DFT results

We ran r2SCAN meta-GGA on solute H at the Σ9 (111)/(1̄1̄5) asymmetric grain boundary ([11̄0] tilt axis) in fcc copper (1 solute atom per 1.00 nm²) (remark: not checked against measurements) and found that its E_seg^FS of an interstitial solute from bulk Cu, solute kept at its as-cleaved position (negative = bound) is -0.74 eV.